Simulation summary

* Na2Bi2S3Te in Cm, +0.8% uniaxial strain along [100]: GGA-PBE conduction-band effective mass 0.22 m0
* tetragonal ordered Ga₀.₅Al₀.₅P in #115, +1% equibiaxial strain in (001): GGA-PBE (remark: doubtful) conduction-band effective mass 0.29 m0
* tetragonal F₄KMgNa in #107, -1.2% equibiaxial strain in (001): revPBE+D3(BJ) conduction-band effective mass 0.58 m0
* trigonal S₅SeSn₃ in #156, ε_[0001] = +1.5%, uniaxial: PBE+D3(BJ) conduction-band effective mass 0.38 m0
* trigonal ordered Mg₀.₅Zn₀.₅O in #156: GGA-PBEsol conduction-band effective mass 0.26 m0
* orthorhombic IIn in #63, [010] axis strained by +1.6%, remaining dimensions unchanged: r2SCAN+D3(BJ) conduction-band effective mass 0.26 m0
* monoclinic Ag₅Ba₂LaSe₆ in #12, lattice fixed to that of Ba₂LaAg₅S₆: GGA-PBEsol conduction-band effective mass 0.48 m0
* orthorhombic O₃Pb₂Zn in #71: GGA-PBE conduction-band effective mass 0.23 m0